First-principles data

formula	space group	case	theory	result
4H-Ge	-	-1.5% biaxial strain parallel to (0001)	Tersoff (force field)	energy relative to the unstrained structure 6.018 meV per atom; avg. in-plane stress (+ = tension) -2.910 GPa
orthorhombic perovskite SrZrO3	Pnma	-3% [010] uniaxial strain	DFT (PBEsol)	energy relative to the unstrained structure 9.858 meV per atom; stress along the uniaxial loading direction (positive for tension) -7.759 GPa
K8LiAlP4	C2/m	+1% biaxial strain parallel to (010)	SevenNet-l3i5 (machine-learned potential)	energy relative to the unstrained structure 0.582 meV per atom; avg. in-plane stress (+ = tension) 0.248 GPa
YAl5N6	P3m1	+4.5% biaxial strain parallel to (11-20)	PET-OMat-S+D3(BJ) (machine-learned potential)	energy relative to the unstrained structure 49.79 meV per atom; avg. in-plane stress (+ = tension) 14.95 GPa
ordered Si0.5Ge0.5	P2_1/m	+2% biaxial strain parallel to (001)	DFT (PBE)	energy relative to the unstrained structure 9.198 meV per atom; avg. in-plane stress (+ = tension) 3.291 GPa
ZrRuN2	R-3m	under uniaxial strain of +3% in the [11-20] direction, other dimensions fixed	DFT (PBEsol)	energy relative to the unstrained structure 16.54 meV per atom; stress along the uniaxial loading direction (positive for tension) 16.76 GPa
SnGeSi8	R3m	+1.5% biaxial strain in the (0001) plane	DFT (PBE)	energy relative to the unstrained structure 5.371 meV per atom; avg. in-plane stress (+ = tension) 2.593 GPa
Nb2O5	Cmmm	under uniaxial strain of +1.6% in the [100] direction, other dimensions fixed	DFT (PBEsol)	energy relative to the unstrained structure 3.570 meV per atom; stress along the uniaxial loading direction (positive for tension) 5.376 GPa